Computed values

## SiO2 layer on the (001) surface of silicon, added S atom (bonded to 1 Si at 2.12 Å; 2.6 Å into the amorphous SiO2 from the interface) at a Si dangling bond (backed by three O) with added S (charge 0; spin moment 1 μB; 2.9 Å into the amorphous SiO2 from the interface) in a stack
HSE06 results
remark: one small model of the interface
ground-state intrinsic atomic orbital (IAO) charge on the sulfur atom: -0.18 e